DFT results

[ωB97M-V/SMD//B3LYP-D4 with 12 explicit outer waters plus a DLPNO-CCSD(T) correction found without them] aqueous equilibrium [TeCl(OH)3(H2O)2] + Cl⁻ + H⁺ ⇌ [TeCl2(OH)2(H2O)] + 2 H2O (remark: not checked against measurements, and ωB97M-V/SMD's mean absolute error on binding constants is 1.8 log units): decadic logarithm of Keq at 25 °C = -1.2
[PBE0-D3(BJ)/SMD//B3LYP-D4 with 12 explicit outer waters] reaction [MoO(O₂)₂(OH)(H₂O)]⁻ + H₂O₂ ⇌ [MoO(HO₂)(O₂)₂(H₂O)]⁻ + H₂O in aqueous solution, ligand, in any protonation state: peroxide (remark: not checked against measurements, and ωB97M-V/SMD's mean absolute error on binding constants is 1.8 log units): decadic logarithm of Keq at 25 °C = 2.1
[ωB97M-V/SMD//B3LYP-D4 with 12 explicit outer waters] reaction [Si(C₂H₃O₂)(OH)₄]⁻ + C₂H₄O₂ ⇌ [Si(C₂H₃O₂)₂(OH)₃]⁻ + H₂O in aqueous solution, ligand, in any protonation state: acetate (remark: not checked against measurements, and ωB97M-V/SMD's mean absolute error on binding constants is 1.8 log units): decadic logarithm of Keq at 25 °C = 1.9, standard Gibbs energy of reaction (ΔrG°) at 25 °C = -10.9 kJ/mol
[ωB97M-V/SMD//B3LYP-D4 with no outer waters] complexation of aqueous [Sb(OH)₃] by C₂H₈O₇P₂ to form [Sb(C₂H₆O₇P₂)(OH)(H₂O)] with loss of H₂O, ligand, in any protonation state: 1-hydroxyethane-1,1-diphosphonate (remark: not checked against measurements, and ωB97M-V/SMD's mean absolute error on binding constants is 8.1 log units): decadic logarithm of Keq at 25 °C = 7.3, standard Gibbs energy of reaction (ΔrG°) at 25 °C = -41.6 kJ/mol
[ωB97M-V/SMD//B3LYP-D4 with no outer waters] complexation of aqueous [Sn(OH)₄(H₂O)₂] by NH₂OH to form [Sn(NH₂OH)(OH)₄(H₂O)] with loss of H₂O, ligand, in any protonation state: hydroxylamine (remark: not checked against measurements, and ωB97M-V/SMD's mean absolute error on binding constants is 8.1 log units): decadic logarithm of Keq at 25 °C = 3.3, standard Gibbs energy of reaction (ΔrG°) at 25 °C = -18.7 kJ/mol
[ωB97M-V/SMD//B3LYP-D4 with 12 explicit outer waters plus a DLPNO-CCSD(T) correction found without them] complexation of aqueous [Hf(OH)₄(H₂O)₂] by C₂H₂O₄ to form [Hf(C₂O₄)(OH)₂(H₂O)₃] with loss of H₂O, ligand, in any protonation state: oxalate (remark: not checked against measurements, and ωB97M-V/SMD's mean absolute error on binding constants is 1.8 log units): decadic logarithm of Keq at 25 °C = 15.6
[PBE0-D3(BJ)/SMD//B3LYP-D4 with no outer waters] the aqueous equilibrium [B(OH)4]⁻ + C2H5NO2 ⇌ [B(C2H4NO2)(OH)3]⁻ + H2O, ligand, in any protonation state: glycinate (remark: not checked against measurements, and ωB97M-V/SMD's mean absolute error on binding constants is 8.1 log units): decadic logarithm of Keq at 25 °C = 0.8
[LC-ωPBE-D3(BJ)/SMD//B3LYP-D4 with no outer waters] uptake of one C₂H₂O₄ molecule by [Sn(OH)₄(H₂O)₂](aq) to produce [Sn(C₂O₄)(OH)₂(H₂O)₂](aq) with loss of 2 H₂O, ligand, in any protonation state: oxalate (remark: not checked against measurements, and ωB97M-V/SMD's mean absolute error on binding constants is 8.1 log units): decadic logarithm of Keq at 25 °C = 11.6
[PBE0-D3(BJ)/SMD//B3LYP-D4 with no outer waters] the aqueous equilibrium [SiF(OH)3] + HF ⇌ [SiF2(OH)2] + H2O (remark: not checked against measurements, and ωB97M-V/SMD's mean absolute error on binding constants is 8.1 log units): decadic logarithm of Keq at 25 °C = 4.6
[r²SCAN-D4/SMD//B3LYP-D4 with no outer waters] reaction [MoO₃(OH)]⁻ + H₂O₂ ⇌ [MoO₂(O₂)(OH)]⁻ + H₂O in aqueous solution, ligand, in any protonation state: peroxide (remark: not checked against measurements, and ωB97M-V/SMD's mean absolute error on binding constants is 8.1 log units): decadic logarithm of Keq at 25 °C = 5.6
[ωB97M-V/SMD//B3LYP-D4 with no outer waters] [SiO₂(OH)₂]2- + C₆H₆O = [SiO₂(C₆H₅O)(OH)]2- + H₂O (aqueous), ligand, in any protonation state: phenolate (remark: not checked against measurements, and ωB97M-V/SMD's mean absolute error on binding constants is 8.1 log units): decadic logarithm of Keq at 25 °C = -1.2, standard Gibbs energy of reaction (ΔrG°) at 25 °C = 6.7 kJ/mol
[ωB97M-V/SMD//B3LYP-D4 with no outer waters and a literature proton hydration energy] proton-assisted ligand exchange of aqueous [VO₂Cl(H₂O)₃] with Cl⁻ ([VO₂Cl(H₂O)₃] + Cl⁻ + H⁺ ⇌ [VOCl₂(OH)(H₂O)₂] + H₂O) (remark: not checked against measurements, and ωB97M-V/SMD's mean absolute error on binding constants is 8.1 log units): decadic logarithm of Keq at 25 °C = 2.2, standard Gibbs energy of reaction (ΔrG°) at 25 °C = -12.7 kJ/mol
[PBE0-D3(BJ)/SMD//B3LYP-D4 with no outer waters and a literature proton hydration energy] the aqueous equilibrium [WO3(OH)]⁻ + Cl⁻ + H2O + H⁺ ⇌ [WO2Cl(OH)2(H2O)]⁻ (remark: not checked against measurements, and ωB97M-V/SMD's mean absolute error on binding constants is 8.1 log units): decadic logarithm of Keq at 25 °C = 6.1
[r²SCAN-D4/SMD//B3LYP-D4 with 12 explicit outer waters] proton-assisted ligand exchange of aqueous [NbOCl(OH)₂(H₂O)₂] with Cl⁻ ([NbOCl(OH)₂(H₂O)₂] + Cl⁻ + H⁺ ⇌ [NbOCl₂(OH)(H₂O)₂] + H₂O) (remark: not checked against measurements, and ωB97M-V/SMD's mean absolute error on binding constants is 1.8 log units): decadic logarithm of Keq at 25 °C = -2.3
[ωB97M-V/SMD//B3LYP-D4 with 12 explicit outer waters plus a DLPNO-CCSD(T) correction found without them] proton-assisted ligand exchange of aqueous [HfCl₂(OH)₂(H₂O)₂] with Cl⁻ ([HfCl₂(OH)₂(H₂O)₂] + Cl⁻ + H⁺ ⇌ [HfCl₃(OH)(H₂O)₂] + H₂O) (remark: not checked against measurements, and ωB97M-V/SMD's mean absolute error on binding constants is 1.8 log units): decadic logarithm of Keq at 25 °C = 1.3
[PBE0-D3(BJ)/SMD//B3LYP-D4 with no outer waters] aqueous complexation reaction [TiO(OH)₄]²⁻ + C₆H₈O₇ = [Ti(C₆H₅O₇)(OH)₃]²⁻ + 2 H₂O, ligand, in any protonation state: citrate (remark: not checked against measurements, and ωB97M-V/SMD's mean absolute error on binding constants is 8.1 log units): decadic logarithm of Keq at 25 °C = 31.6
[ωB97M-V/SMD//B3LYP-D4 with no outer waters] reaction [SiO(OH)₃]⁻ + C₂H₄O₃ ⇌ [Si(C₂H₂O₃)(OH)₃]⁻ + H₂O in aqueous solution, ligand, in any protonation state: glycolate (remark: not checked against measurements, and ωB97M-V/SMD's mean absolute error on binding constants is 8.1 log units): decadic logarithm of Keq at 25 °C = 9.8, standard Gibbs energy of reaction (ΔrG°) at 25 °C = -55.9 kJ/mol
[PBE0-D3(BJ)/SMD//B3LYP-D4 with 12 explicit outer waters] aqueous equilibrium [MoO2(OH)2(H2O)] + Cl⁻ + H⁺ ⇌ [MoO2Cl(OH)(H2O)2] (remark: not checked against measurements, and ωB97M-V/SMD's mean absolute error on binding constants is 1.8 log units): decadic logarithm of Keq at 25 °C = -0.3
[PBE0-D3(BJ)/SMD//B3LYP-D4 with no outer waters] ligand exchange [VO₂(H₂O)₄]⁺ + C₄H₆O₆ → [VO₂(C₄H₆O₆)(H₂O)₃]⁺ + H₂O in water, ligand, in any protonation state: L-tartrate (remark: not checked against measurements, and ωB97M-V/SMD's mean absolute error on binding constants is 8.1 log units): decadic logarithm of Keq at 25 °C = -3.6
[r²SCAN-D4/SMD//B3LYP-D4 with no outer waters and a literature proton hydration energy] [SbCl₂(OH)₂]⁻(aq) + Cl⁻(aq) + H⁺(aq) ⇌ [SbCl₃(OH)]⁻(aq) + H₂O (remark: not checked against measurements, and ωB97M-V/SMD's mean absolute error on binding constants is 8.1 log units): decadic logarithm of Keq at 25 °C = 8.6
[r²SCAN-D4/SMD//B3LYP-D4 with 12 explicit outer waters] aqueous equilibrium [WO3(OH)]⁻ + C3H4O4 ⇌ [WO2(C3H2O4)(OH)(H2O)]⁻, ligand, in any protonation state: malonate (remark: not checked against measurements, and ωB97M-V/SMD's mean absolute error on binding constants is 1.8 log units): decadic logarithm of Keq at 25 °C = 5.9
[PBE0-D3(BJ)/SMD//B3LYP-D4 with 12 explicit outer waters] complexation of aqueous [RuOF₃(OH)(H₂O)] by HF to form [RuOF₄(H₂O)] with loss of H₂O (remark: not checked against measurements, and ωB97M-V/SMD's mean absolute error on binding constants is 1.8 log units; a closed shell was kept, though an open one is lower; spin-contaminated): decadic logarithm of Keq at 25 °C = -7.0
[DLPNO-CCSD(T)/CBS//B3LYP-D4 plus ωB97M-V/SMD solvation with no outer waters] aqueous complexation reaction [TiO(OH)₄]²⁻ + C₆H₆O₂ = [TiO(C₆H₄O₂)(OH)₂]²⁻ + 2 H₂O, ligand, in any protonation state: catecholate (remark: not checked against measurements, and ωB97M-V/SMD's mean absolute error on binding constants is 8.1 log units): decadic logarithm of Keq at 25 °C = 14.0
[ωB97M-V/SMD//B3LYP-D4 with no outer waters] reaction [WO₂F₃(H₂O)]⁻ + HF ⇌ [WOF₄(OH)]⁻ + H₂O in aqueous solution (remark: not checked against measurements, and ωB97M-V/SMD's mean absolute error on binding constants is 8.1 log units): decadic logarithm of Keq at 25 °C = 3.0, standard Gibbs energy of reaction (ΔrG°) at 25 °C = -16.9 kJ/mol